First-principles data

hexagonal Au1 In3 Rh2 Y3 (space group P-62m), Cd-on-In substitution (Cd(In)), 16.7% Cd substitution
functional: r²SCAN
remark: doubtful: the k-mesh, or the interpolation on it, may be too coarse
lattice constant a: 7.628 Å
lattice constant c: 3.877 Å

orthorhombic Ca2 Co1 Cu1 O4 (space group Cmmm)
functional: PET-OMat-S (machine-learned potential)
elastic Debye temperature: 444.4 K

JBW zeolite SiO2, neutral Si vacancy (V(Si)) (site 2 of 2), 36 atoms per supercell
functional: r2SCAN+D4
calculated widest gap near the Fermi level: 3.646 eV
calculated gap between filled and empty levels: 1.341 eV
expt.: undoped SiO2 (hexagonal, P3121): band gap = 8.9 eV (direct)

trigonal Al2 Eu1 Ge2 (space group P-3m1), (11-20) slab, 8.4 Å thick layer
functional: r²SCAN
surface energy: 0.9 J/m²

MgY3Cu8 (space group Cm), Pd substituting for Cu (site 3 of 4), 1 in 24
functional: HSE
density of states within about 0.4 eV of the Fermi level: 0.471 states/eV per atom

monoclinic Ag2 Cu3 F8 (space group C2/m), (110) slab, 10.2 Å thick layer
functional: r2SCAN+rVV10
ionization potential: 6.7 eV

RuNbO4 (space group P-421m), (001) surface, 11.5 Å film
functional: HISS
remark: doubtful: it includes the strain energy of another functional's geometry
surface energy: 1.8 J/m²

wurtzite BP, Co-on-B substitution (Co(B)), 1 out of 24
functional: LDA
remark: doubtful: it includes the strain energy of another functional's geometry
substitution energy: 2.5 eV

SC16 GaAs, (001) slab, 6.9 Å thick layer
functional: HSE
ionization potential: 5.7 eV
expt.: GaAs (F-43m): ionisation energy = 5.58 eV ((001) face, c(4x4) reconstruction, work function plus Fermi level position 0.73 eV)

orthorhombic Ge1 O1 Zr3 (space group Cmcm), (100) slab, 7.0 Å thick layer
functional: r2SCAN+D3(BJ)
work function: 3.1 eV

Hf4Zr3TiO4 (space group Cm)
functional: vdW-DF-cx
remark: doubtful: it includes the strain energy of another functional's geometry
energy of formation: -1.9 eV per atom

Al2 Ca1 Te4, (100) slab, thickness ≈ 12 Å, indices referred to the ordered cell
functional: MS-B86bl
calculated smallest direct gap: 2.043 eV

orthorhombic Ca1 Sn1 Zn1 (space group Cmcm)
functional: r2SCAN-L
calculated band gap: 0.0 eV

Hg3S2F2 (space group I213), neutral Hg vacancy, 28-atom cell
functional: AM05
remark: doubtful: the cell, or its vacuum, may be too small for this result
calculated widest gap near the Fermi level: 1.673 eV
calculated gap between filled and empty levels: 1.673 eV

In7GaP7As (space group Pm), neutral In vacancy (site 6 of 7), 32-atom cell, from the pure elements
functional: HSE
remark: doubtful: it includes the strain energy of another functional's geometry
defect formation energy: 5.3 eV

TmH3 (space group P63/mmc), Sr substituting for Tm, 1 in 6
functional: GGA-PBEsol
remark: doubtful
density of states within about 0.4 eV of the Fermi level: 1.258 states/eV per atom